Simulation summary

formula & symmetry & system & functional & result \\
\hline
Sc$_4$AsTe$_3$ & Cmmm, orthorhombic & (201) surface plane & r2SCAN+rVV10 & surface energy 0.59 J/m2 \\
PtCd$_7$Sb$_{16}$ & I222, orthorhombic & (213) surface plane & r2SCAN+rVV10 & surface energy 0.44 J/m2 \\
Ca$_2$PI & R$\bar{3}$m, rhombohedral & - & derived from a search for surface states (r2SCAN) & share of the crystal's semilocal gap that the face keeps 99 % \\
Cu$_{16}$In$_7$SbO$_{32}$ & C2, monoclinic & - & r2SCAN+U & formation energy -1.12 eV/atom \\
Hf$_7$Zr$_8$ReO$_{32}$ & I$\bar{4}$2m, tetragonal & - & r2SCAN & formation energy -3.56 eV/atom \\
ordered InAs$_{0.2}$P$_{0.8}$ & I$\bar{4}$, tetragonal & - & r2SCAN+rVV10 & formation energy -0.35 eV/atom \\
Hf$_4$SiN$_3$ & P6$_3$/mmc, hexagonal & neutral V$_{N}$ & r2SCAN & change of the net moment by a vacancy 0.00 μB \\
LiCu7In8Te16 & I-4 & - & HSEsol & calculated band gap 1.18 eV \\
Y$_3$Ni$_7$Ge$_4$ & C2/m, monoclinic & - & r2SCAN & formation energy -0.60 eV/atom \\
Nb$_3$As & P4$_2$/n, tetragonal & - & a learned potential, on slabs that it relaxed and DFT didn't & mean surface energy of the equilibrium shape, from slabs that a learned potential relaxed and DFT didn't 2.34 J/m²; share of the equilibrium shape on its main form of face, from slabs that a learned potential relaxed and DFT didn't 35 %; flatness of the equilibrium shape, from slabs that a learned potential relaxed and DFT didn't 1; elongation of the equilibrium shape, from slabs that a learned potential relaxed and DFT didn't 1.12; sphericity of the equilibrium shape, from slabs that a learned potential relaxed and DFT didn't 0.96 \\
HfZr7 & Immm & (010) surface & the study of adsorption in BEEF-vdW (on RPBE's structures) & spread of the adsorption energy of CO over BEEF-vdW's ensemble 0.35 eV \\
Pd$_4$SiSb & Pnma, orthorhombic & - & r2SCAN & shear modulus 26 GPa; Young's modulus 72 GPa \\
Ta$_6$NbW$_3$ & P4/mmm, tetragonal & (110) surface plane & r2SCAN & work function 4.81 eV \\
GdMnAl4 & Cmcm & (150) surface & r2SCAN & work function 3.91 eV \\
Sr2Au6Si3 & P-62m & - & r2SCAN & volume 20.8 Å³/atom \\
Zr$_8$Ge$_7$MoO$_{32}$ & I$\bar{4}$, tetragonal & - & r2SCAN & density 6.04 g/cm³; energy above competing phases 22 meV/atom; cohesive energy 6.32 eV/atom \\